Computed values

ωB97X-D3(BJ) predicts that gaseous BCl2(PH3)⁺ (singlet, cation of: dichloro(phosphine)boron) has a B partial atomic charge (Hirshfeld) of 0.17 e, a Hirshfeld charge on each Cl atom of 0.07 e and a q_Hirshfeld(PH3) of 0.68 e.

ωB97X-D3(BJ) predicts that gaseous B(OEt)3⁺ (doublet, cation of: triethoxyborane (TEB)) has a B partial atomic charge (Hirshfeld) of 0.35 e, a least positive Hirshfeld charge on one ethoxo ligand of 0.05 e, a most positive Hirshfeld charge on one ethoxo ligand of 0.55 e, a Hirshfeld spin population ρ_spin(B) of 0.01, a lowest Hirshfeld spin population on one ethoxo ligand of 0.02 and a highest Hirshfeld spin population on one ethoxo ligand of 0.93.

ωB97X-D3(BJ) gives gaseous BCl(NH3) (name: amminechloroboron) a B partial atomic charge (Hirshfeld) of -0.20 e, a Cl partial atomic charge (Hirshfeld) of -0.16 e and a stockholder (Hirshfeld) charge on the ammine group of 0.36 e.

ωB97X-D3(BJ) gives gaseous BF(OH)2 (name: fluorodihydroxyborane) a B partial atomic charge (Hirshfeld) of 0.34 e, a F partial atomic charge (Hirshfeld) of -0.17 e, a lowest Hirshfeld charge on a single hydroxo ligand of -0.09 e and a maximum Hirshfeld charge among the hydroxo ligands of -0.08 e.

ωB97X-D3(BJ) predicts that gaseous BMe(OiPr)⁺ (singlet, cation of: isopropoxo(methyl)boron) has a B partial atomic charge (Hirshfeld) of 0.49 e, a total Hirshfeld charge of the methyl group of 0.19 e and a Hirshfeld charge q(OiPr) of 0.32 e.

ωB97X-D3(BJ) predicts that gaseous BH(NEtMe) (name: (ethylmethylamido)hydridoboron) has a B partial atomic charge (Hirshfeld) of 0.02 e, a Hirshfeld (stockholder) charge of the terminal H directly attached to the central B of -0.06 e, a stockholder (Hirshfeld) charge on the ethyl(methyl)amido ligand of 0.04 e, a Hirshfeld spin population ρ_spin(B) of 0.80, a Hirshfeld atomic spin population of the lone hydrogen atom on the central boron of 0.07 and an ethylmethylamido Hirshfeld spin population of 0.13.

ωB97X-D3(BJ) gives gaseous BMeCl (name: chloro(methyl)boron) a B partial atomic charge (Hirshfeld) of 0.10 e, a total Hirshfeld charge of the methyl group of -0.03 e, a Cl partial atomic charge (Hirshfeld) of -0.06 e, a Hirshfeld spin population ρ_spin(B) of 0.74, a methyl Hirshfeld spin population of 0.12 and a Hirshfeld spin population ρ_spin(Cl) of 0.14.

ωB97X-D3(BJ) predicts that gaseous BCl3(PH3)⁻ (doublet, anion of: trichloro(phosphine)boron) has a B partial atomic charge (Hirshfeld) of -0.03 e, an algebraically smallest Hirshfeld charge of an individual chlorine atom of -0.25 e, a most positive Cl net atomic charge by Hirshfeld partitioning of -0.24 e, a q_Hirshfeld(PH3) of -0.23 e, a Hirshfeld spin population ρ_spin(B) of 0.22 and a lowest integrated spin density on a single Cl atom (Hirshfeld partitioning) of 0.02.

ωB97X-D3(BJ) predicts that gaseous BH3(NCMe)⁻ (doublet, anion of: (acetonitrile)trihydridoboron) has a B partial atomic charge (Hirshfeld) of -0.13 e, a partial charge (Hirshfeld) per terminal H on the central B of -0.14 e, a Hirshfeld charge on the acetonitrile ligand of -0.45 e, a Hirshfeld spin population ρ_spin(B) of 0.05, a Hirshfeld N_α − N_β for each terminal H on the central B of 0 and a Hirshfeld spin population on the acetonitrile ligand of 0.93.

ωB97X-D3(BJ) gives gaseous BH3(NCMe)⁺ (doublet, cation of: (acetonitrile)trihydridoboron) a B partial atomic charge (Hirshfeld) of 0.20 e, a min. Hirshfeld charge, single terminal H on central B of -0.01 e, a maximum Hirshfeld charge among terminal H ligands on the B center of 0.12 e, a Hirshfeld charge on the acetonitrile ligand of 0.57 e, a Hirshfeld spin population ρ_spin(B) of 0.46 and a lowest spin population from Hirshfeld analysis for a terminal hydrogen attached to the boron centre of 0.02.

ωB97X-D3(BJ) gives gaseous BH2(OtBu)⁺ (doublet, cation of: (tert-butoxy)borane) a B partial atomic charge (Hirshfeld) of 0.34 e, a partial charge (Hirshfeld) per terminal H on the central B of 0.07 e, a sum of Hirshfeld atomic charges over the tert-butoxido ligand of 0.52 e, a Hirshfeld spin population ρ_spin(B) of 0.10, a Hirshfeld N_α − N_β for each terminal H on the central B of 0.16 and a Hirshfeld spin population on the tert-butoxide ligand of 0.58.

ωB97X-D3(BJ) gives gaseous BF3(OH2)⁻ (doublet, in loosely held pieces, anion of: aquatrifluoroboron) a B partial atomic charge (Hirshfeld) of 0.16 e, an algebraically smallest Hirshfeld charge of an individual fluorine atom of -0.30 e, a most positive F net atomic charge by Hirshfeld partitioning of -0.29 e, a Hirshfeld spin population ρ_spin(B) of 0.02 and an integrated spin density on each F atom (Hirshfeld partitioning) of 0.00.

ωB97X-D3(BJ) predicts that gaseous BMe3(OH2)⁺ (doublet, cation of: aquatrimethylboron) has a B partial atomic charge (Hirshfeld) of 0.21 e, a Hirshfeld charge q of the least positively charged methyl ligand of 0.02 e, a maximum Hirshfeld charge on a single methyl ligand of 0.26 e, a Hirshfeld charge on the aqua ligand of 0.49 e, a Hirshfeld spin population ρ_spin(B) of 0.15 and a lowest net spin N_α − N_β on one Me ligand (Hirshfeld partitioning) of 0.07.

ωB97X-D3(BJ) predicts that gaseous BH2Ph (name: phenylborane) has a B partial atomic charge (Hirshfeld) of 0.15 e, a partial charge (Hirshfeld) per terminal H on the central B of -0.07 e and a Hirshfeld charge on the phenyl ligand of -0.01 e.

ωB97X-D3(BJ) gives gaseous BHI2 (name: diiodoborane) a B partial atomic charge (Hirshfeld) of 0.06 e, a H partial atomic charge (Hirshfeld) of -0.04 e and a Hirshfeld charge on each I atom of -0.01 e.

ωB97X-D3(BJ) predicts that gaseous BCl2(NEtMe)⁻ (doublet, anion of: dichloro(ethylmethylamino)borane) (remark: the ion is at best metastable) has a B partial atomic charge (Hirshfeld) of -0.09 e, a Hirshfeld charge on each Cl atom of -0.29 e, a stockholder (Hirshfeld) charge on the ethyl(methyl)amido ligand of -0.34 e, a Hirshfeld spin population ρ_spin(B) of 0.60, an integrated spin density on each Cl atom (Hirshfeld partitioning) of 0.11 and an ethylmethylamido Hirshfeld spin population of 0.18.